Task: estimate the PBEsol result for Bi$_2$Gd$_2$S$_3$O$_3$ (Cm) (remark: doubtful: the cell and its end members may not have kept one structure).
Answer: energy of mixing ΔE$_{mix}$ (reference states: GdBiO$_3$ and GdBiS$_3$, both in space group Cm) -43.80 meV/atom